La₂InSi₂ (Pbam) by r²SCAN → minimum Si–Si interatomic distance 2.38 Å, dNN(In–Si) 2.98 Å, dNN(La–Si) 3.11 Å
C₁₈H₁₈N₂O₂ (P-1) by r2SCAN+rVV10 → dNN(H–N) 1.02 Å, dNN(C–H) 1.08 Å, dNN(C–O) 1.22 Å, minimum C–C interatomic distance 1.35 Å, dNN(C–N) 1.35 Å
SrPd₄Si₄ (P4₂/nmc) by r²SCAN → minimum Si–Si interatomic distance 2.33 Å, dNN(Pd–Si) 2.46 Å, dNN(Sr–Si) 3.33 Å
Sr₆ZnGa₂ (Immm) by r²SCAN → minimum Ga–Ga interatomic distance 2.51 Å, dNN(Sr–Ga) 3.28 Å, dNN(Sr–Zn) 3.47 Å
NbFe2 (Fd-3m) by r²SCAN → minimum Fe–Fe interatomic distance 2.44 Å, dNN(Nb–Fe) 2.86 Å
AgRh₅S₈ (F-43m) by r²SCAN → dNN(Rh–S) 2.33 Å, dNN(Ag–S) 2.43 Å
LaMnSi (P4/nmm) by r²SCAN → dNN(Mn–Si) 2.56 Å, dNN(La–Si) 3.15 Å
tetragonal NaTaO3 (P4/mbm) by r²SCAN → dNN(Ta–O) 1.98 Å, dNN(Na–O) 2.50 Å
Ca₂MgCu₃ (P6₃/mmc) by r²SCAN → minimum Cu–Cu interatomic distance 2.61 Å, dNN(Mg–Cu) 2.75 Å, dNN(Ca–Cu) 3.10 Å
La₆Co₂Ir (P-31m) by r2SCAN+rVV10 → dNN(La–Co) 2.76 Å, dNN(La–Ir) 2.85 Å
La₂Pt₆Al (P-3m1) by r²SCAN → dNN(Pt–Al) 2.51 Å, dNN(La–Pt) 2.99 Å
ordered AgGa₀.₅Al₀.₅ (R3m) by r²SCAN → dNN(Ag–Al) 2.76 Å, dNN(Ag–Ga) 2.85 Å